DFT results

InB2P3(100) slab in Imm2, slab thickness = 3.4 Å; PBEsol; E_vac − E_VBM 5.51 eV
InGaN2 in Pmc21, (010) surface, 17.5 Å film; PBEsol; E_vac − E_VBM 5.17 eV
Hf3ZrS8 in P2/m, two-dimensional (2D) nanosheet, thickness 1 layer; PBE+D3(BJ); E_vac − E_VBM 6.36 eV
HfTiO4 (hafnium titanate) in I41/amd, (110) surface, slab thickness = 4.8 Å; PBE; E_vac − E_VBM 7.56 eV
zinc blende cadmium telluride(110) slab, slab thickness = 13.8 Å; PBEsol; E_vac − E_VBM 5.25 eV; vs experiment: ionisation energy 5.78 eV ((110) face, photothreshold)
CO2 (carbon dioxide), (0001) slab, t ≈ 8 Å, outermost O atoms replaced with Se; PW91; E_vac − E_VBM 5.07 eV
SrF2 (strontium fluoride), (110) slab, approximately 8 Å thick; PBEsol; E_vac − E_VBM 6.61 eV
CdZn4Te5(11-20) slab in R3m, slab thickness = 6.5 Å; PBEsol; E_vac − E_VBM 5.22 eV
WMoSSe3 in Cm, two-dimensional (2D) nanosheet, thickness 1 layer; PBE+D3(BJ) (remark: doubtful); E_vac − E_VBM 5.14 eV
Ge2Sb2Te5 (GST) in Cm, (010) surface, slab thickness = 12.0 Å; PBEsol; E_vac − E_VBM 4.44 eV
Zr2Se3S in Cm, two-dimensional (2D) nanosheet, thickness 1 layer; HSE06 (remark: doubtful); E_vac − E_VBM 6.17 eV
SnGeSi4(010) slab in Imm2, 12.0 Å slab, dangling bonds saturated with H; LDA; E_vac − E_VBM 4.14 eV